step in which adsorbed MoO$_{2}$Cl$_{2}$ and adsorbed Si react to give adsorbed MoO$_{2}$Cl and adsorbed SiCl on Mo(110) by optB88-vdW//rev-vdW-DF2 (remark: the same calculation in rev-vdW-DF2 missed its lab check; only an estimate, as no saddle converged) => activation barrier from the separately adsorbed reactants 1.42 eV
step in which adsorbed CH$_{3}$CH$_{2}$C(O)CHCHCHCH and adsorbed O react to give adsorbed CH$_{3}$CHC(O)CHCHCHCH and adsorbed OH on Rh(111) by RPBE//rev-vdW-DF2 (remark: the barrier may be too low, as DFT didn't follow the whole path) => activation barrier from the separately adsorbed reactants 0.91 eV